First-principles data

At the PBEsol on HSE06 geometries level, a substitutional Te atom complexed with a substitutional Bi atom in Si (charge 0, spin 1/2, about C3v symmetry, nucleus: Si with 4 Si at 2.35 to 2.36 Å, 5.72 Å from the atom with the most spin, mean of 6 alike) (remark: probably depends on the cell's size; the isotropic part lacks core polarization) shows an isotropic ²⁹Si hyperfine coupling a of -21.3 MHz and an axial ²⁹Si hyperfine coupling b (A∥ = a + 2b) of -0.25 MHz.
According to DD-PBE0 on HSE06 geometries, Ti replacing Si complexed with Mg replacing Si in 4H-CSi in No. 186 (4H polytype, charge 0, spin 1, on the quasi-cubic site of Si and the quasi-cubic site of Si, about C1 symmetry, nucleus: Si with 4 C at 1.86 to 1.88 Å, 1.86 Å from the atom with the most spin) (remark: the ground state is unsure; the isotropic part lacks core polarization) has an isotropic ²⁹Si hyperfine coupling a of 11.9 MHz and an axial ²⁹Si hyperfine coupling b (A∥ = a + 2b) of -0.35 MHz.
According to HSE, B on Si's site next to Ti on Si's site in β-Si3N4 in P63/m (charge 0, spin 1/2, about Cs symmetry, nucleus: Si with 4 N at 1.73 to 1.74 Å, 3.36 Å from the atom with the most spin, mean of 2 alike) (remark: the isotropic part lacks core polarization) has an isotropic ²⁹Si hyperfine coupling a of 3.76 MHz and an axial ²⁹Si hyperfine coupling b (A∥ = a + 2b) of -0.45 MHz.